Calculations on Cr4Re [I4/m] with r2SCAN meta-GGA yield a compression modulus of 172 GPa.
With r2SCAN meta-GGA, we obtain for tetragonal barium yttrium platinum oxide (BaY₂PtO₅) [P4/mbm, no. 127] an E_form of -2.96 eV/atom.
Calculations on monoclinic PtZr₈Ge₇O₃₂ [C2, no. 5] with r2SCAN meta-GGA yield an E_form of -2.69 eV/atom.
Calculations on orthorhombic SrCaSn intermetallic [Pnma, no. 62] with r2SCAN meta-GGA yield a magnetic moment per atom of 0.00 Bohr magnetons per atom.
Calculations on orthorhombic SrAuIn intermetallic [Pnma, no. 62] with r2SCAN meta-GGA yield an E_form of -0.75 eV/atom.
With r2SCAN+rVV10, we obtain for stannite CuZn₂InSe₄ a proportion of the equilibrium crystal habit covered by {001} faces of 2.5 %.
With r2SCAN meta-GGA, we obtain for the (210) surface of Nb3Mo2Ru [P4/mmm] a γ_surf of 3.01 J/m².
Calculations on monoclinic Ta₆NbW₃ intermetallic [P2₁/m, no. 11] with r2SCAN meta-GGA yield a r2SCAN-calculated hydrogen adsorption energy ΔE_H of -1.099 eV.
With HSE06 hybrid DFT, we obtain for tetragonal ordered BeSn₀.₅Si₀.₅As₂ [I4̄, no. 82] a hole Fermi surface complexity factor (HSE06) of 0.8, a minimum effective mass of holes over all directions at the HSE06 level of 0.29 mₑ, a largest eigenvalue of the HSE06 hole effective mass tensor of 0.39 mₑ, a smallest HSE06 direct gap between the top two valence bands near the band edge of 0.10 eV, an assured p-type complexity factor at the HSE06 level of 0.8 and an assured hole DOS mass mdh calculated with the HSE06 hybrid functional of 0.28 mₑ.
Calculations on tetragonal NbFe₃Ni₁₂ intermetallic [P4/mmm, no. 123] with r2SCAN meta-GGA (remark: the magnetic order is undecided) yield a maximum local magnetic moment of 3.26 μ_B, a μ0M of 0.00 T, an absolute spin polarisation at the Fermi level of 0.00 % and a ferromagnetic stabilization energy relative to the lowest competing magnetic order of -1 meV per magnetic atom.
Calculations on Sr2RhCu [R3m] with r2SCAN meta-GGA yield a shear modulus of 12 GPa and a Young modulus of 30 GPa.
With r2SCAN+rVV10, we obtain for Pd2Cu5 [C2/c] an atomic volume of 12.4 Å^3/atom.
Calculations on triclinic KLiS₂O₇ [P1̄, no. 2] with DD-r2SCANH yield a calculated band gap of 10.70 eV.
With r2SCAN meta-GGA, we obtain for orthorhombic SrPbGeO₄ [P2₁2₁2₁, no. 19] an electronic contribution to the dielectric constant from r2SCAN of 3.97.
With r2SCAN+rVV10, we obtain for a (001) slab of tetragonal AgAlSiSe₄ [I4̄, no. 82] (a different cut) (remark: may be polar) a γ_surf of 0.69 J/m².
With r2SCAN, against HSE06's band edges, we obtain for a C interstitial in orthorhombic zirconium tin oxide (ZrSnO₄) [Cmmm, no. 65] a defect donor level below the conduction band edge of 0.65 eV and a distance of the deepest charge transition level from the closer band edge of 1.24 eV.
Calculations on Ge3As2P [C2/m] with r2SCAN meta-GGA yield a compression modulus of 24 GPa.
With r2SCAN meta-GGA, we obtain for PrAuAl2 [R-3m] (remark: 4f moments left out) a magnetic moment per atom of 0.00 Bohr magnetons per atom.
With r2SCAN meta-GGA, we obtain for a (210) slab of orthorhombic La₂Au intermetallic [Pnma, no. 62] a γ_surf of 0.87 J/m².
Calculations on a neutral vacancy on the Mo sublattice in monoclinic molybdenum carbide (Mo₅C₂) [C2/c, no. 15] with r2SCAN with the RPA's correction yield a RPA-corrected E_f(VX) for the least electronegative element X of 3.10 eV.
With r2SCAN meta-GGA, we obtain for a (111) slab of orthorhombic Ti₄V₃Mn₅ intermetallic [Amm2, no. 38] a γ_surf of 2.42 J/m².
Calculations on rhombohedral yttrium zirconium nitride (Y₂Zr₂N₃) [R3̄m, no. 166] with r2SCAN meta-GGA yield a magnetic moment per atom of 0.00 Bohr magnetons per atom.
With r2SCAN meta-GGA, we obtain for CdAlAsSe [R3m] a shear modulus of 28 GPa and a Young modulus of 74 GPa.
With r2SCAN meta-GGA, we obtain for Ta2Nb3O12 [Pbcn] an E_form of -2.86 eV/atom.
Calculations on a (010) slab of orthorhombic AlSb₃O₆ [Cmc2₁, no. 36] with r2SCAN meta-GGA yield an ionization energy of 6.37 eV.
Calculations on K2SrCdSb2 [Pmc21] with r2SCAN meta-GGA yield a theoretical density of 4.26 g/cm^3, an energy above the convex hull of competing phases of -14 meV/atom and a crystal binding energy relative to isolated atoms of 2.40 eV/atom.
Calculations on a (111) slab of orthorhombic V₅GeSi₂ [Fmmm, no. 69] with r2SCAN meta-GGA yield a ΔE_ads of undissociated H₂ at the r²SCAN level of -0.58 eV.
With r2SCAN meta-GGA, we obtain for tetragonal Ta₈Au intermetallic [I4/mmm, no. 139] a theoretical density of 16.97 g/cm^3, an energy above the convex hull of competing phases of -7 meV/atom, a crystal binding energy relative to isolated atoms of 7.51 eV/atom and a DOS at the Fermi level of 0.69 per eV per atom.
Calculations on BaCuScTe3 [Cmcm] with HSE06 hybrid DFT yield a calculated band gap of 0.85 eV.
With G0W0 with spin-orbit coupling, we obtain for monoclinic ordered K₁.₅Na₀.₅WO₄ [C2/c, no. 15] a calculated band gap of 7.79 eV.
Calculations on Th2S3-type Ti₂O₃ with r2SCAN meta-GGA yield a theoretical density of 5.31 g/cm^3, an energy above the convex hull of competing phases of -19 meV/atom and a crystal binding energy relative to isolated atoms of 6.73 eV/atom. When Ti2O3 (R-3c) is measured, the cohesive energy is 6.666 eV per atom. When Ti2O3 (corundum, R-3c) is measured, the density is 4486 kg/m³, or 4.486 g/cm³ (calculated density).
Calculations on orthorhombic magnesium hafnium gold nitride (Mg₁₅Hf₄₈AuN₁₆) [Fmm2, no. 42] with r2SCAN meta-GGA yield a compression modulus of 126 GPa.